Simulation summary

Calculations on AlCoU (P-62m, #189) (+2.25% biaxial strain in the (0001) plane) with DFT-r2SCAN (remark: doubtful) yield a calculated E_gap of 0.00 eV. Experimentally, unstrained AlCoU (ZrNiAl type, P-62m) has a band gap of 0 eV (a metal, no gap).